Task: estimate the scalar-relativistic r²SCAN result for an isolated pair of neutral Ni and Cd atoms (lowest electronic state found, spin-unrestricted).
Answer: net number of unpaired spins (0.35 Å apart) 2, net number of unpaired spins (0.4 Å apart) 2, net number of unpaired spins (0.5 Å apart) 0.00, net number of unpaired spins (0.6 Å apart) 0.00, net number of unpaired spins (0.7 Å apart) 0.00 and net number of unpaired spins (0.8 Å apart) 0.00

Q: What does RPBE-D3//r²SCAN+rVV10 give for HBr adsorbed on fluorinated monoclinic HfO2(001), with 7.6 bridging F per nm² (coverage 0.95 per nm², reacted: split into Br (on Hf) and H (on O), 1 Br-H bond opened) (remark: not checked against measurements; one of several forms of this termination; the surface is metastable, as it has a lower form; other products may be lower)?
A: The reactive adsorption energy from the gas (negative if exothermic) is -1.06 eV.

Q: What does HSE06 (partly with r²SCAN force constants) + T-matrix and Boltzmann transport give for F on the P site in InP (uncharged, F shifted off its lattice site, akin to an interstitial next to a vacancy, 1E20 defects per cm³, temperature 300 K, relaxation-time approx.) (remark: the same calculation in r2SCAN missed its lab check; rough, as an atom is too loosely held to be harmonic)?
A: The phonon frequency (below which 50% of the heat is carried) is 0.73 THz and the phonon mean free path (below which 50% of the heat is carried) is 930 nm.

Task: estimate the rev-vdW-DF2 result for Ta(N(CH3)2)2N adsorbed on N-terminated ε-TaN(10-11) (remark: this method missed its lab check).
Answer: formation energy (against Ta(s), CH4(g), NH3(g) and H2(g)) -0.82 eV

Task: estimate the ωB97M-V with measured sublimation enthalpies result for the reaction MoOCl4(g) + 3 CH3OH(g) → Mo(s) + 3 HCHO(g) + 4 HCl(g) + H2O(g) (remark: this method missed its lab check).
Answer: reaction enthalpy at 298 K 1.74 eV

Q: What does PBE0-D3(BJ)//ωB97X-D3(BJ) give for gaseous MoHF2 (name: difluorohydridomolybdenum) (remark: the doublet is spin-contaminated, so the true gap may differ much)?
A: The electronic energy of the doublet relative to the quartet is 0.55 eV.

Task: estimate the HSE06 result for the vanadium-on-platinum defect in a suspended monolayer of 1T-PtSe2 (remark: such values missed their lab check).
Answer: transition level above valence band (+1/0) -0.02 eV, transition level below conduction band (+1/0) 2.00 eV, transition level relative to the vacuum level (+1/0) -6.16 eV, transition level above valence band (0/-1) 0.91 eV, transition level below conduction band (0/-1) 1.07 eV and transition level relative to the vacuum level (0/-1) -5.22 eV

Q: What does r²SCAN give for an O atom (bonded to 2 In and 2 Zn; 3.93 Å from the defect) at interstitial H (charge +1; as a hydroxyl; nearest metals Zn at 2.4 Å, In at 2.5 Å, Zn at 2.8 Å, Zn at 2.9 Å and Ga at 3.2 Å) in amorphous InGaZnO4 with a low mass density of 4.75 g cm⁻³ (remark: not checked against measurements; a learned potential made the glass; includes a lasting rearrangement of the glass; without the cell's charged background, about 0.2 eV higher per unit of positive charge; with the core hole its sign may differ)?
A: The initial-state O 1s binding-energy shift (relative to its element's mean in the defect-free film) is 0.01 eV and the initial-state O 1s binding-energy shift (relative to the same atom without the defect) is 0.22 eV.